First-principles data

[MS-PBEl] Ta3NbB4 (space group Pm-3m): DOS within ~0.4 eV of E_F = 0.201 states/eV per atom, mixing enthalpy with respect to Fm-3m TaB and Fm-3m NbB = -1.380 meV per atom
[PET-OMAD-S+D3(BJ) (machine-learned potential)] ordered HgS0.4Te0.6 (space group I-4m2), (100) facet, 8.9 Å thick layer (remark: doubtful: the cells may differ in a second way, such as a distortion that only some of them made, so their differences needn't come from the stated change): surface energy σ = 0.37 J m⁻²
[HSE06] PtTeCl2 (space group P-1), 2D sheet, 1 monolayer: CBM depth below vacuum = 5.28 eV
[r²SCAN] GeSiN2O (space group Pc): computed largest spacing between adjacent energy levels near the Fermi level = 3.704 eV, computed ε(lowest unoccupied) − ε(highest occupied) = 3.704 eV
[AM05] ScZrS (space group P4/nmm), (100) surface, 7.2 Å film (remark: doubtful: it includes the strain energy of another functional's geometry): surface energy σ = 1.54 J m⁻²
[r²SCAN+D3(BJ)-ATM] Sc5CuS8 (space group F-43m), neutral S vacancy (next to 4 Sc), 28-atom cell: net magnetic moment of the simulation cell (spin only) = 0.000 Bohr magnetons, largest local spin magnetic moment μ_spin = 0.000 Bohr magnetons
[vdW-DF] Ti2LaKO6 (space group P4/mmm), N-on-O substitution (site 3 of 3), substituted fraction x = 1/24 (remark: doubtful: it includes the strain energy of another functional's geometry): substitution energy = 5.10 eV
[rev-vdW-DF2] ZnAg2La (space group R-3m), (11-20) facet, 9.1 Å thick layer (remark: doubtful: it includes the strain energy of another functional's geometry): surface energy σ = 1.01 J m⁻²